DFT results

According to r2SCAN+U, monoclinic Mg3MnO4 in C2/m, no. 12 has a net spin moment of 0.00 μ_B/atom.

According to r2SCAN+rVV10, LaOTeSe2 in P4/nmm has a net spin moment of 0.00 μ_B/atom.

According to r2SCAN, trigonal HfZr2N2 in P-3m1, no. 164 has a net spin moment of 0.00 μ_B/atom.

According to B3LYP, triclinic MgZn15Ga8O16N8 in P1, no. 1 has a net spin moment of 0.00 μ_B/atom.

According to r2SCAN+rVV10, tetragonal NaMgAs in P4/nmm, no. 129 has a net spin moment of 0.00 μ_B/atom.

According to r2SCAN, hexagonal dysprosium oxide (remark: 4f moments left out) has a net spin moment of 0.00 μ_B/atom.

According to rev-vdW-DF2, tetragonal TaNbSe in P4/nmm, no. 129 has a net spin moment of 0.00 μ_B/atom.

According to HSE06, tetragonal NaZn2GaTe4 in I-42m, no. 121 has a net spin moment of 0.00 μ_B/atom.

According to r2SCAN+rVV10, trigonal Sc3Cd2In in P-3m1, no. 164 (remark: the magnetic order is undecided) has a net spin moment of 0.00 μ_B/atom.

At the r2SCAN+D4 level, triclinic Ge4SeS3 in P-1, no. 2 shows a net spin moment of 0.00 μ_B/atom.

According to r2SCAN+rVV10, chalcopyrite cadmium germanium phosphide has a net spin moment of 0.00 μ_B/atom.

At the r2SCAN level, tetragonal ReRh2Pt in P4/mmm, no. 123 shows a net spin moment of 0.00 μ_B/atom.

At the HSE06 level, AgAl3As2Se2 in P-4m2 shows a net spin moment of 0.00 μ_B/atom.

At the HSE06+D3 level, Sn8(CNTe)(SCN)7F8 in Cm shows a net spin moment of 0.00 μ_B/atom.

According to r2SCANh, trigonal Ca7MgTi8Te8O48 in P312, no. 149 has a net spin moment of 0.00 μ_B/atom.

At the r2SCAN level, orthorhombic Mg4Hg3In in Pmmm, no. 47 shows a net spin moment of 0.00 μ_B/atom.